DFT results

- Cr3Nb/amorphous SiO2 gate stack: DFT (r2SCAN) (remark: a learned potential made the glass) work of adhesion Wad for rigid separation 1.747 J/m^2
- Zr3Ag on amorphous SiO2: DFT (r2SCAN) (remark: a learned potential made the glass) work of adhesion Wad for rigid separation 1.614 J/m^2
- Ti3Mo/amorphous SiO2 gate stack: DFT (r2SCAN) (remark: a learned potential made the glass) work of adhesion Wad for rigid separation 2.624 J/m^2
- Ta3Al/amorphous SiO2 gate stack: DFT (r2SCAN) (remark: a learned potential made the glass) work of adhesion Wad for rigid separation 1.631 J/m^2
- Os3Al/amorphous SiO2 gate stack: DFT (r2SCAN) (remark: a learned potential made the glass) work of adhesion Wad for rigid separation 1.119 J/m^2
- W3Cr/amorphous SiO2 gate stack: DFT (r2SCAN) (remark: a learned potential made the glass) work of adhesion Wad for rigid separation 1.932 J/m^2
- NbTi/amorphous SiO2 gate stack: DFT (r2SCAN) (remark: a learned potential made the glass; the effective work function missed its lab check) work of adhesion Wad for rigid separation 2.639 J/m^2
- BeMn/amorphous SiO2 gate stack: DFT (r2SCAN) (remark: a learned potential made the glass) work of adhesion Wad for rigid separation 1.422 J/m^2
- Ta3Ni on amorphous SiO2: DFT (r2SCAN) (remark: a learned potential made the glass) work of adhesion Wad for rigid separation 1.901 J/m^2
- RuV/amorphous SiO2 gate stack: DFT (r2SCAN) (remark: a learned potential made the glass) work of adhesion Wad for rigid separation 1.418 J/m^2
- crystalline Ru3Ni/amorphous ZrO2 gate stack, with 2 interfacial O atoms per nm²: DFT (r2SCAN) (remark: a learned potential made the glass) work of adhesion Wad for rigid separation 1.724 J/m^2
- Be3Zr on amorphous SiO2: DFT (r2SCAN) (remark: a learned potential made the glass) work of adhesion Wad for rigid separation 2.394 J/m^2